DFT results

Task: estimate the rev-vdW-DF2 result for the reaction SiCl(CH3)3* → Si(CH3)3* + Cl* on Cu(111) (remark: not checked against measurements).
Answer: reaction energy with each species adsorbed separately -0.13 eV

Q: What does CCSD(T)//ωB97X-D3(BJ) give for the gas-phase dissociative ionization e⁻ + TiFCl3 → TiCl3⁺ + F + 2 e⁻ (remark: not checked against measurements; some of this molecule's thresholds have a large triples correction)?
A: The thermochemical reaction threshold ΔE(0 K) is 14.44 eV.

Q: What does r2SCAN+rVV10 give for polar orthorhombic (Pca21) ZrO2 ((001) film at +1% biaxial strain, uniform polarization reversal with the polar and spacer layers swapping roles) (remark: this method missed its lab check; real films switch at far lower fields)?
A: The intrinsic E_c from the steepest slope of the path (forward) is 10.4 MV/cm and the backward intrinsic coercive field (maximum-slope estimate from the switching path) is 10.4 MV/cm.

Q: What does DLPNO-CCSD(T)/CBS//B3LYP-D4 plus ωB97M-V/SMD solvation give for Si–C bond cleavage in the SiC or SiCO cluster model Si(OH)3-CH2SiH3 by HF in aqueous solution (2 more waters included explicitly, 1 mol dm⁻³ etchant, proceeds dissociatively) (remark: this method missed its lab check; the change with temperature is unreliable)?
A: The lg(k/s⁻¹) per bond from Eyring theory at 80 °C and c(etchant) = 1 mol/L is -13.8.

Task: estimate the PBEsol on HSE06 geometries result for a N substitutional next to a single vacancy (NSi–VSi) in Si-I (charge 0, spin 1/2, about Cs symmetry, nucleus: Si with 4 Si at 2.34 to 2.38 Å, 5.9 Å from the atom with the most spin, mean of 2 alike).
Answer: integrated spin magnetization in the atom's Voronoi volume 0.027 electrons

Task: estimate the harmonic transition-state theory on RPBE//rev-vdW-DF2 result for the reaction CH3CH2O* → CH3CHO* + H* on Ir(111).
Answer: log10 k_fwd (s⁻¹) at 200 °C 13.0, log10 k_fwd (s⁻¹) at 300 °C 13.1, log10 k_fwd (s⁻¹) at 400 °C 13.1 and common logarithm of the rate constant of the back reaction in s⁻¹ per site, at 300 °C and unit coverages 10.8

Q: What does rev-vdW-DF2//r2SCAN+rVV10 give for the reaction In-O-H* + Hf(NMe2)4 → In-O-Hf(NMe2)3* + HNMe2 (next cycle's ligand exchange; following O-H* + InMe3 → O-InMe2* + CH4 and then O-InMe2* + H2O → O-InMe(OH)* + CH4 and then O-InMe(OH)* + H2O → O-In(OH)2* + CH4; the grafted In is bonded to one O and one OH of the surface) on α-cristobalite SiO2(101) with 4.9 single Si-OH groups per nm² (1.63 nm² surface cell) (remark: r2SCAN+rVV10 missed its lab check on barriers; a barrierless path may exist; a lower path may exist)?
A: The activation barrier relative to the adsorbed state is 0.44 eV, the apparent barrier referenced to separated reactants is -1.54 eV, the reverse activation energy from the adsorbed products is 1.06 eV and the overall kinetic barrier for reaction and desorption (largest cumulative climb between any state and a later one) is 1.34 eV.

Q: What does scalar-relativistic CCSD(T) give for the Ne–Mg pair (neutral atoms, isolated) (lowest state identified, atoms colliding head-on, vs. initial relative kinetic energy) (remark: not checked against measurements)?
A: The closest-approach distance at 1 eV is 1.909 Å, the closest-approach distance at 3 eV is 1.529 Å, the closest-approach distance at 10 eV is 1.243 Å, the closest-approach distance at 30 eV is 1.018 Å, the closest-approach distance at 100 eV is 0.778 Å and the closest-approach distance at 300 eV is 0.515 Å.

Q: What does a mean-field microkinetic model on optB88-vdW//rev-vdW-DF2 (worse than guessing on published processes) give for thermally driven Mo ALD on Mo(321) with a dose of Mo(N(CH3)2)4 followed by a dose of SiH4 (doses: 10 Pa for 2 s then 100 Pa for 10 s, with 5 s purges) (remark: this model missed its lab check; every site acts as a step edge in the model; the model has no sink for the precursor's carbon, so any that stays limits growth; saturation is unsure, as dense layers rebuild the surface; no growth of Mo, with solid Si favoured; that may be false, as this functional puts deposition too far uphill)?
A: The net Mo growth per cycle at 400 °C is 0.00 atoms/nm².

Task: estimate the DD-r2SCAN result for Li on the In site (LiIn) in zinc-blende InP (overall spin moment 0 μB when the defect charge is 0, 1 μB when it is -1) (remark: one charge would lose its carrier to a band).
Answer: offset ΔQ of the potential energy curve minima for charge states 0 and -1 11.97 amu^½ Å and largest single-atom relaxation between charge states 0 and -1 0.98 Å

Q: What does PBE0-D3(BJ)/SMD//B3LYP-D4 with no outer waters give for the aqueous conversion of [Ce(HO2)3(H2O)4]⁺ (roughly bicapped square antiprismatic, singlet, ligand bound by 3 O and 3 OH, protonated at coordinated O ×3) to [Ce(HO2)3(H2O)2]⁺ (dodecahedral, singlet, ligand bound by 3 O and 3 OH, protonated at coordinated O ×3) (balanced by liquid water; ligand, in any protonation state: peroxide) (remark: not checked against measurements)?
A: The ΔG° at 25 °C is 3.7 kJ/mol.

Q: What does r2SCAN on r2SCAN+rVV10 geometries give for the reaction Si-H + HF → Si-F + H2 of one molecule with one Si-H bond in hydrogenated amorphous silicon carbide (a-SiC:H, 42 at.% H, Si40C44H60 cell) (attack at Si with bonds of 1.49 Å to H and 1.85, 1.93 and 1.97 Å to C, leaving H attached to 1 Si, at one 1.49 Å bond selected for a low-energy TS) (remark: the same calculation in r2SCAN+rVV10 missed its lab check on reaction energies; the glass is a bond-switching model)?
A: The reaction energy E_rxn (w.r.t. the isolated molecule and bare glass, by-product outgassed, negative if downhill) is -1.38 eV.

Q: What does PBE0-D3(BJ) give for the gas-phase reaction AlHBr2 → AlBr2 + H (remark: not checked against measurements)?
A: The bond strength as the dissociation enthalpy at T = 298 K is 323.6 kJ/mol and the ΔS_rxn at 298 K and 1 bar is 116 J/(mol K).

Q: What does HSE06 give for a N vacancy (VN) in wurtzite GaN (charge +2, spin 1/2, about C3v symmetry, nucleus: Ga with 3 N at 1.88 Å, 3.58 Å from the atom with the most spin) (remark: this charge is never the stable one)?
A: The ⁶⁹Ga quadrupole coupling constant is 93.3 MHz, the η_Q is 0.00, the integrated spin magnetization in the atom's Voronoi volume is 0.118 electrons, the site-projected net spin of p character (PAW sphere) is 0.024 electrons and the d-orbital spin population in the atom's PAW sphere is 0.006 electrons.

Q: What does r2SCAN give for a single H substituting for one O in amorphous In–Ga oxide of composition In:Ga = 1:5 (q = +1, d(H–Ga) = 1.60 Å, 1.94 Å, d_min(H···O) = 2.30 Å) (remark: a learned potential made the glass; this method's wavenumbers just missed their lab check)?
A: The harmonic ν_max of H is 1803 1/cm and the Bader atomic charge of H is -0.48 e.

Q: What does HSE06-D3//r2SCAN+rVV10 give for SiBr4 on an a-HfO2 surface with an OH density of 6.7 nm⁻² (coverage 0.84 × 10¹⁴ cm⁻², molecular state) (remark: not checked against measurements; one small patch, and a learned potential made the glass; at best metastable, as a reacted form is lower in r2SCAN+rVV10)?
A: The adsorption energy (negative if bound) is -1.87 eV.

Q: What does rev-vdW-DF2 give for the elementary step WO2F2* + * → WOF2* + O* on W(110) (remark: this method missed its lab check)?
A: The activation barrier relative to the adsorbed reactant is 0.27 eV and the apparent activation energy relative to the gas-phase reactant is -3.48 eV.

Q: What does B2GP-PLYP-D3(BJ)//ωB97X-D3(BJ) give for the gas-phase dissociative ionization e⁻ + GaMe2(Me-amd) → GaMe(Me-amd)⁺ + CH3 + 2 e⁻ (Me-amd: N,N'-dimethylacetamidinato) (remark: not checked against measurements)?
A: The thermochemical reaction threshold ΔE(0 K) is 8.35 eV.

Task: estimate the transition-state theory on ωB97M-V//r2SCAN+rVV10 result for the reaction SiHCl3(g) + H* → SiHCl2* + HCl(g) (exchange with a surface group; the two bonds swap partners) at a surface Ge atom next to Si on Si(001)-(2×1)-H surface (2.36 nm² surface cell) (remark: not checked against measurements).
Answer: log rate (base 10, s⁻¹ per free site) with the gas at 1 Torr as the initial state, at 400 °C -10.3, log rate (base 10, s⁻¹ per free site) with the gas at 1 Torr as the initial state, at 600 °C -7.4, log rate (base 10, s⁻¹ per free site) with the gas at 1 Torr as the initial state, at 800 °C -5.5, log rate (base 10, s⁻¹ per free site) with the gas at 1 Torr as the initial state, at 1000 °C -4.2, log10[k(400 °C)/s⁻¹], starting from the adsorbed state -1.6 and log10[k(600 °C)/s⁻¹], starting from the adsorbed state 1.7

Q: What does harmonic transition-state theory on optB88-vdW//rev-vdW-DF2 give for the elementary step CH2C(O)CHCHC(CC)CC* + * → CH2C(O)CHCC(CC)CC* + H* on Ru(10-11) (remark: the same calculation in rev-vdW-DF2 missed its lab check on barriers)?
A: The log10 k_fwd (s⁻¹) at 200 °C is 4.9, the log10 k_fwd (s⁻¹) at 300 °C is 6.4, the log10 k_fwd (s⁻¹) at 400 °C is 7.5 and the common logarithm of the rate constant of the back reaction in s⁻¹ per site, at 300 °C and unit coverages is 6.4.

Q: What does DLPNO-CCSD(T)/CBS//B3LYP-D4 plus ωB97M-V/SMD solvation give for HF + SiF(OH)2(NHSiH3) → SiH3(NH2) + SiF2(OH)2 (in water) (solutes in molecular (undissociated) form, 1 M in pure water, implicit solvation only) (remark: checked against only a few measurements; the continuum hydrates HF too weakly)?
A: The reaction Gibbs energy Δ_rG at 25 °C is -65.1 kJ/mol.

Q: What does LDA give for wurtzite GaN with 25% Nd on the cation sublattice (σ = 0, single SQS configuration, Ga36Nd12N48) (remark: not checked against measurements)?
A: The unit-cell dimension a is 3.334 Å and the cell parameter c is 5.313 Å.

Task: estimate the optB88-vdW//rev-vdW-DF2 result for SiH2F(ads) → SiHF(ads) + H(ads) on Si-terminated NiSi2(111) (remark: not checked against measurements).
Answer: reaction energy with each species adsorbed separately 0.08 eV

Q: What does RPBE give for an O vacancy near the SiO2/Si0.75Ge0.25(001) interface, Si0.75Ge0.25 coherently strained to Si (0.1 Å into the amorphous SiO2 from interface 1, total charge 0, reaction: Si-Si + H2O → Si-OH + H-Si) (remark: one path at one site in one model; not checked against measurements)?
A: The E_IS relative to neutral site + H2O(g) is 0.92 eV, the E_TS − E(site⁰) − E(H2O, gas) is 2.43 eV and the final-state energy, E_FS, with the bare neutral site and H2O in the gas phase as the energy zero is 0.05 eV.

Task: estimate the PBEsol result for Ca-alloyed SrTiO3 perovskite with 4 Ca on the Sr sublattice per 8 formula units (single SQS, (110) film under +2% biaxial strain, space group P1, pseudocubic axes a ≤ b) (remark: the same calculation in r2SCAN+rVV10 missed its lab check; the perovskite cell's tilts and polarity may come from its cation order; for one orientation of the dopants; the cell is polar, so this may be a frozen ferroelectric's response; r2SCAN+rVV10 missed a lab check of how strain shifts anatase's soft mode; omits the quantum motion that keeps real SrTiO3 non-polar).
Answer: soft-mode frequency along the a axis 50 1/cm, frequency of the soft mode polarized along b 84 1/cm, c-axis soft-mode frequency 66 1/cm, soft-mode fraction of the ionic dielectric constant along a 0.26, relative contribution of the soft mode to the lattice dielectric constant along b 0.14 and soft-mode fraction of the ionic dielectric tensor component ε_ion,cc 0.17

Q: What does HSE06 on r2SCAN geometries give for an O atom (bonded to 1 In and 2 Ga; 3.17 Å from the defect) at an O vacancy holding one H (charge -1; as H on metal; the missing O was bonded to 2 In and 1 Ga; nearest metals Ga at 1.7 Å, In at 1.8 Å, In at 2.2 Å, Ga at 3.3 Å and Zn at 3.5 Å) in a-InGaZnO4 model prepared by cooling at 3 K/ps (remark: such values missed their lab check; a learned potential made the glass; it may ionize in a larger cell; metals trap two of the electrons, and in HSE06 such forms are almost never as stable as charge +1)?
A: The ¹⁷O C_Q is 5.80 MHz.

Q: What does transition-state theory on r2SCAN+rVV10 give for the reaction Si-H + CH3OH → Si-OCH3 + H2 of one molecule with one Si-H bond in hydrogenated amorphous silicon carbonitride (SiCN:H) with 39% H (modelled as Si36N22C28H54) (at one 1.49 Å bond picked as typical, with the attacked Si bonded to 2 H and 2 C, and the leaving H to 1 Si) (remark: not checked against measurements; the glass is a bond-switching model; no tunnelling or back reaction)?
A: The log10 of the attempt frequency in s⁻¹ at 900 °C, including the zero-point energy factor is 12.4.

Q: What does r2SCAN+rVV10 give for the band of the N-H stretch of weakly hydrogen-bonded NH bonded to two Si (mixed with the N-H stretch of hydrogen-bonded NH bonded to two Si; one mode per cell) at the reacting site after the step Mo(CO)6 → Mo(CO)5* + CO on β-Si3N4(0001) with surface densities of 6.0 nm⁻² for NH2 and 6.0 nm⁻² for NH (cell area 1.5 nm²) (remark: such values missed their lab check in r2SCAN+rVV10; the product may have lower forms)?
A: The band position (harmonic approximation) is 3467 1/cm and the harmonic wavenumber after deuteration (H → D) is 2532 1/cm.

Task: estimate the r2SCAN+rVV10 with PBEsol's Born charges and ε∞ result for BaTiO3 in its perovskite form ((001) film at +3% biaxial strain, space group Amm2, pseudocubic axes a ≤ b, single domain at 0 K and fixed strain) (remark: this method missed its lab check; the cell is polar, so this may be a frozen ferroelectric's response).
Answer: average static dielectric constant 40.5, out-of-plane static dielectric constant 73.8, static dielectric constant along a 23.8, static κ along the b axis 23.8 and static relative permittivity along the c axis 73.8

Q: What does ωB97M-V/SMD//B3LYP-D4 give for the first transition state for cleavage of the Si-N bond in the silicon nitride cluster model SiF3-NHSiH3 by aqueous H2F3⁻ (3 further explicit waters, etchant at 1 mol/L, associative path; at this point: Si-F forms and H transfer)?
A: The WBI(Si–N_leaving) is 0.85, the IAO-derived charge of the silicon center is 2.04 e, the intrinsic atomic orbital (IAO) charge of the departing nitrogen is -1.21 e and the forming-bond Si–F Wiberg index is 0.12.

Task: estimate the r2SCAN-D4//ωB97X-D3(BJ) result for the gas-phase DI channel e⁻ + TaClBr → 2e⁻ + TaCl⁺ + Br (remark: not checked against measurements; a ground state's spin is unsure).
Answer: thermochemical reaction threshold ΔE(0 K) 11.96 eV

Q: What does r2SCAN+rVV10 give for an R-type MoSe2/WSe2 heterobilayer (MoSe2 on top) with AbA BcB stacking (site order bottom to top, uppercase = anion, coherently strained layers) (remark: not checked against measurements)?
A: The E_v(Γ) vs. top-surface vacuum level is -5.338 eV, the fraction of the VBM state localized on layer 1 from the bottom is 56 %, the fraction of the VBM state localized on layer 2 from the bottom is 44 %, the conduction band edge at K with respect to the vacuum level above the slab is -4.006 eV, the CBM weight on layer 1 from the bottom is 0.00 % and the CBM weight on layer 2 from the bottom is 100 %.